First-principles data

Sc2Rh4ZnGa (P4/mmm), neutral Rh-on-Sc antisite (site 1 of 2), 32 atoms per supercell, pure elements as reference | PBEsol | ΔE_f: 2.81 eV
CrSnO2 (P63/mmc), neutral Cr self-interstitial, 32 atoms per supercell, pure elements as reference | LDA (remark: doubtful: it includes the strain energy of another functional's geometry) | ΔE_f: 2.30 eV
Ti3NbC2N2 (Cmmm), neutral Ti monovacancy (next to 2 C and 4 N), 32 atoms per supercell, pure elements as reference | PBEsol | ΔE_f: 4.51 eV
SnSi10C (Pm), neutral Si-on-C antisite, 72-atom cell, from the pure elements | LDA (remark: doubtful: it includes the strain energy of another functional's geometry) | ΔE_f: -1.98 eV
YNi2Ga (P63/mmc), neutral Ni monovacancy, 32 atoms per supercell, pure elements as reference | r2SCAN | ΔE_f: 0.83 eV
AgCuTl2Cl6 (I4/mmm), neutral Tl-on-Cl antisite (site 2 of 2), 30 atoms per supercell, pure elements as reference | BLYP (remark: doubtful: it includes the strain energy of another functional's geometry) | ΔE_f: 0.21 eV
MoVS3Se (Pmm2), neutral Cu interstitial, 24 atoms per supercell, pure elements as reference | MACE-MPA-0 (machine-learned potential) (remark: doubtful: it includes the strain energy of another functional's geometry) | ΔE_f: 0.49 eV
HfPd14Al (P4/mmm), neutral Pd vacancy (site 5 of 5), 32-atom cell, from the pure elements | HSE06 (remark: doubtful: it includes the strain energy of another functional's geometry) | ΔE_f: 1.47 eV
Hf2TiNbN4 (I-4m2), neutral Hf monovacancy (site 1 of 2), 32 atoms per supercell, pure elements as reference | HSE06 (remark: doubtful: it includes the strain energy of another functional's geometry) | ΔE_f: 2.33 eV
In8N5As3 (P3m1), neutral In monovacancy (site 7 of 8), 48 atoms per supercell, pure elements as reference | r²SCAN+SOC | ΔE_f: 4.09 eV
SbSI (C2/m), neutral He interstitial, 36-atom cell, from the pure elements | LDA (remark: doubtful: it includes the strain energy of another functional's geometry) | ΔE_f: 0.19 eV
CaAu (Cmcm), neutral Au monovacancy, Au-rich case, periodic cell with 24 atoms | LDA (remark: doubtful: it includes the strain energy of another functional's geometry) | ΔE_f: 1.58 eV